First-principles data

Formula; Space group; Case; Functional; E_surf [J/m²]; expt.
gold(110) slab; Im-3m; 4.6 Å thick layer; MACE-MPA-0 (machine-learned potential); 0.8; Au (Fm-3m): mean surface energy = 1.4 J/m² (solid-vapor)